Calculations on Co3Pd intermetallic [Imm2] (ferromagnetic) with LAK yield a density of states within about 0.4 eV of the Fermi level of 0.774 states/eV per atom, a spin polarisation near the Fermi level of -69.49 % and a largest spin moment on one atom of 2.055 μB.
Calculations on FeCo2Ni intermetallic [P4/mmm] with PET-OMat-S (machine-learned potential) yield a volume of 11 Å³/atom.
Calculations on D023 HfAl3 [I4/mmm] with PET-MAD-S 1.6 (machine-learned potential) yield a volume of 17 Å³/atom.
With DFT-PBEsol, we obtain for VSi3C4 [P3m1] a density of 3.583 g/cm³, a mean distance to the nearest neighbour of 1.894 Å, a lattice constant a of 3.097 Å, a lattice constant c of 20.45 Å and a mean distance from the V site to its 4 nearest neighbours of 1.932 Å.
Calculations on WMo3S8 (tungsten molybdenum sulfide) [P-6m2] with rVV10 yield a density of 5.439 g/cm³, a mean distance to the nearest neighbour of 2.438 Å, a lattice constant a of 3.216 Å, a lattice constant c of 24.82 Å and a mean distance from the S site to its 3 nearest neighbours of 2.438 Å.
With PET-OMat-S+D3(BJ) (machine-learned potential), we obtain for MoSeTe [P63mc] (biaxially strained by +1.6% in the (0001) plane) a volume of 22 Å³/atom.
With rigid-ion Morse (force field), we obtain for BaSr2Ti3O9 (barium strontium titanium oxide) [Cmmm] (biaxially strained by +2% in the (001) plane, cell otherwise fixed) an energy relative to the unstrained cell of 10.64 meV/atom and a mean in-plane stress, positive in tension of 6.548 GPa.
Calculations on L12 PtFe3 with revPBE yield a net magnetic moment of 2.2 μB/atom. Experiment gives it a saturation moment per atom of 2.2 μB (Cu3Au (L1_2) type, ordered, extrapolated to 0 K, magnetization).